| crystal | case | functional | remark | ΔE‡ relative to the separated reactants [eV] | energy barrier with respect to the adsorbed state [eV] | transition-state energy difference between the inhibited and uninhibited surfaces (inhibited − uninhibited, each at its best site) [eV] |
|---|---|---|---|---|---|---|
| amorphous SiO2 with 4.1 OH per nm² | reaction Ru(PhEt)(Et-chd) → Ru(PhEt)* + Et-chd (Ru(PhEt)(Et-chd) = (1-ethyl-1,4-cyclohexadiene)(ethylbenzene)ruthenium) at a full inhibitor layer of butylphosphonic acid (bound by BuPO3H2 + OH* → PC4H10O3* + H2O; 3.4 per nm²), less one molecule per cell,, 1.45 nm² cell | HSE06-D3(BJ)//r2SCAN+rVV10 | not checked against measurements; from a constrained structure, not a true saddle; one patch of a glass that a learned potential made; the constraint may raise the top; the slab has a lower form; the true top may be higher | 2.19 | 3.26 | 1.83 |